Formula, Space group, System, Theory, Remark, Result, observed
diamond cubic Si, Fd-3m, Re on Si's site, G0W0 from r2SCAN + r2SCAN relaxation energies, "spin-orbit coupling matters here, and is left out; less sure for a partly filled d or f shell; not converged with the cell's size; not checked against measurements", transition level above valence band (0/-1) 0.55 eV, "Si (Fd-3m): defect level below the conduction band 0.07 eV (single crystal, for Re, acceptor, DLTS)"
an adatom of Cu on free-standing monolayer 2H-MoSe2, -, -, HSE, the defect holds the carrier little better than the perfect sheet does; such values missed their lab check, transition level above valence band (0/-1) 2.18 eV; transition level below conduction band (0/-1) -0.20 eV; transition level relative to the vacuum level (0/-1) -3.55 eV, -
interstitial Se inside the layer in free-standing monolayer WSe2 (2H) under 2% biaxial compression, -, -, rev-vdW-DF2, the same atoms are lower as another defect; such values missed their lab check, transition level above valence band (+2/+1) -0.37 eV; transition level below conduction band (+2/+1) 1.91 eV; transition level relative to the vacuum level (+2/+1) -5.60 eV; transition level above valence band (+1/0) 0.47 eV; transition level below conduction band (+1/0) 1.08 eV; transition level relative to the vacuum level (+1/0) -4.77 eV, -
an adatom of Ni on free-standing monolayer 1T-PtS2, -, -, HSE, the same atoms are lower as another defect; such values missed their lab check, transition level above valence band (+1/0) 1.55 eV; transition level below conduction band (+1/0) 1.14 eV; transition level relative to the vacuum level (+1/0) -5.47 eV; transition level above valence band (0/-1) 2.15 eV; transition level below conduction band (0/-1) 0.54 eV; transition level relative to the vacuum level (0/-1) -4.87 eV, -
cubic BAs, F-43m, S replacing As, HSE, this method missed its lab check, transition level above valence band (+1/0) 1.72 eV; transition level below conduction band (+1/0) 0.11 eV, -
HfO2, Pca2_1, "pair made of Si replacing Hf and a native O interstitial, most stable configuration of each charge state", r²SCAN, not checked against measurements, transition level above valence band (+1/0) 0.53 eV; pressure coefficient of the transition level's height above the valence band (+1/0) -1 meV/GPa; pressure coefficient of the transition level's depth below the conduction band (+1/0) 12 meV/GPa, -
HfSiO4, I41/amd, In on Hf's site, r2SCAN with HSE06 band edges + a polaron self-interaction correction, the host's gap may be too narrow; the carriers probably lie mostly on the host's atoms; this method missed its lab check, transition level above valence band (0/-1) 0.95 eV; transition level below conduction band (0/-1) 6.29 eV, -
interstitial O in amorphous In-Zn oxide (In:Zn = 1:1), -, "at a site where it rests at charge 0 as a peroxide ion, with O bonded to Zn at 1.94 Å, In at 2.22 Å, Zn at 2.38 Å, and O bonded to Zn at 1.95 Å, In at 2.28 Å, Zn at 2.47 Å", HSE, "a learned potential made the glass; not checked against measurements, and a related check on crystals missed; one site in one model", transition level above valence band (0/-2) 1.49 eV, -
4H-SiC, P63mc, "Cl on C's site, in its lowest form at each charge", r²SCAN, its two charges lie on unlike sites or axes; not checked against measurements, transition level above valence band (+3/+2) 1.27 eV; pressure coefficient of the transition level's height above the valence band (+3/+2) 6 meV/GPa; pressure coefficient of the transition level's depth below the conduction band (+3/+2) -4 meV/GPa, -
Ga substituting for Mo in free-standing monolayer 2H-MoS2, -, -, rev-vdW-DF2, such values missed their lab check, transition level above valence band (+1/0) -0.01 eV; transition level below conduction band (+1/0) 1.73 eV; transition level relative to the vacuum level (+1/0) -6.17 eV; transition level above valence band (0/-1) 1.01 eV; transition level below conduction band (0/-1) 0.72 eV; transition level relative to the vacuum level (0/-1) -5.15 eV, -
alpha-quartz SiO2, -, "interstitial Ag, N↑ − N↓ equivalent to 1 μB at q = 0 and 0 μB at q = -1, higher-lying local minimum at q = 0", HSE, one charge is never the lowest (negative U), transition level above valence band (0/-1) 3.91 eV; transition level below conduction band (0/-1) 3.92 eV, -
wurtzite AlN, P63mc, "Li on Al's site next to O on N's site, in its lowest form at each charge", DD-r2SCAN, not checked against measurements, transition level above valence band (0/-1) 1.76 eV; pressure coefficient of the transition level's height above the valence band (0/-1) -2 meV/GPa; pressure coefficient of the transition level's depth below the conduction band (0/-1) 46 meV/GPa, -